First-principles data

At the r2SCAN meta-GGA level, C_Sb at the Al core of the 30° Shockley partial dislocation in cubic AlSb in No. 216 (Burgers vector 1/6⟨112⟩, line along ⟨110⟩, glide plane (111), core structure: glide set, with its core atoms paired along the line, one defect per 17.5 Å of line) shows a nearest-neighbor distance of C at the dislocation core, charge state -1 of 2.02 Å, a Loewdin partial charge of the carbon atom at the dislocation core, for overall defect charge -1 of -1.03 e, a distance from the dislocation core center to the most stable site, q = -1 of 6.7 Å and an excess Voronoi volume, in the undecorated dislocation core, of the lowest-energy site for defect charge -1 of -2.4 %.

According to DFT (PBEsol), interstitial C at the prismatic ⟨a⟩ edge dislocation in Zr in P63/mmc (Burgers vector 1/3⟨11-20⟩, line along [0001], glide plane (1-100), one defect per 10.2 Å of line) has a nearest-neighbor distance of C at the dislocation core of 2.23 Å, a Löwdin charge on C at the dislocation core of -0.69 e, a distance of the lowest-energy site from the dislocation core centre of 4.1 Å and an excess Voronoi cell volume at its preferred segregation site in the solute-free core of 3.5 %.